DFT results

Calculations on the (110) surface plane of ZnCd2MgS2O2 [Amm2] (7.0 Å film) with GGA-PBE yield an IP of 5.63 eV.

With GGA-PBEsol, we obtain for the (11-20) surface plane of AgCo [P-6m2] (8.0 Å film) a specific surface energy of 1.22 J/m2.

Calculations on the Va_{In}^{×} defect in InScYN3 [P3m1] (24-atom cell) with r2SCAN meta-GGA yield an average nearest-neighbor outward relaxation at the defect site of 0.125 Å and a displacement d_max of the most displaced host atom of 0.136 Å.

With GGA-PBE, we obtain for the (001) surface of CuAuSn [I4/mmm] (6.5 Å film) (remark: doubtful) a N(E) within ~0.2 eV of E_F of 0.325 states/eV per atom.

Calculations on the (10-10) surface plane of AgAu [R-3m] (4.2 Å film) with GGA-PBEsol yield a N(E) within ~0.2 eV of E_F of 0.312 states/eV per atom.

Experiment gives HgTe (F-43m) an electron affinity of 5.5 eV. With PBEsol+D3(BJ), we obtain for the (10-10) surface plane of cinnabar mercury(II) telluride [P3_121] (5.5 Å film) an EA of 3.74 eV.

With AM05, we obtain for the S_{N} defect (next to 3 Hf and 3 Zr) in TiZrHfN3 [P3m1] (16.7% S) a N(E) within ~0.4 eV of E_F of 0.353 states/eV per atom.

Calculations on Fe2PtNi9 [P-3m1] with PW91 yield a total magnetic moment per atom of 1.00 μB/atom.